Al2Ag2Ba in P4/nmm, #129, neutral Al_{Ag} defect (5-fold site), 30-atom simulation cell, with respect to the elemental phases / PBEsol (remark: doubtful) / formation energy -0.22 eV
Zn2Ca5Sb in Fmmm, #69, neutral V_{Ca} defect (14-fold site), 32-atom simulation cell, with respect to the elemental phases / PBEsol / formation energy 0.96 eV
Pd2Au8Al in P-1, neutral Au vacancy (site 4 of 4), 33-atom cell, from the pure elements / HSE06 (remark: doubtful: it includes the strain energy of another functional's geometry) / formation energy 0.54 eV
ordered Ta0.5Nb0.5As0.125P0.875 in Cm, #8, neutral Ta_{Nb} defect (site 3 of 4), 32-atom simulation cell, with respect to the elemental phases / PET-OMAD-S (machine-learned potential) / formation energy 0.14 eV
ordered PbSe0.375Te0.625 in P2/m, #10, neutral Se_{i} defect, 32-atom simulation cell, with respect to the elemental phases / PBEsol / formation energy 1.58 eV
ordered In0.5Ga1.5NAs in Pm, #6, neutral As_{i} defect, 32-atom simulation cell, with respect to the elemental phases / PBEsol / formation energy 1.41 eV
CeNiSb2 in P4/nmm, neutral Ce vacancy, 32-atom cell, from the pure elements / PET-OMat-S (machine-learned potential) / formation energy 3.72 eV
CuNa2As in Cmcm, #63, neutral V_{Na} defect, 32-atom simulation cell, with respect to the elemental phases / r²SCAN / formation energy 1.65 eV
Ba2Ga3Al4Ge in P-4m2, neutral Ga interstitial, 40-atom cell, from the pure elements / r²SCAN / formation energy 2.31 eV
CsI2Br in Pnma, neutral Br vacancy, 32-atom cell, from the pure elements / r²SCAN+D3(BJ) / formation energy 1.67 eV
CuAgIrY3Mg3 in P3, #143, neutral Ir_{Mg} defect, 27-atom simulation cell, with respect to the elemental phases / HSE06 (remark: doubtful: it includes the strain energy of another functional's geometry) / formation energy -0.38 eV
ZrHf3Mg3 in P6_3/m, #176, neutral Zr_{i} defect, 28-atom simulation cell, with respect to the elemental phases / HSE06 (remark: doubtful: it includes the strain energy of another functional's geometry) / formation energy 2.41 eV